Calculated properties

a single Mo adatom on Ti(0001) under 3% of biaxial compression; PBEsol (remark: the program warned about an electronic state; functionals disagree on its spin; the clean slab's structure differs between functionals); distance to the nearest Ti atom (at the easiest hop's saddle): 2.22 Å; height above the clean surface's outermost atom (at the easiest hop's saddle): 1.24 Å; magnitude of its Hirshfeld spin moment (at the easiest hop's saddle): 0.00 μB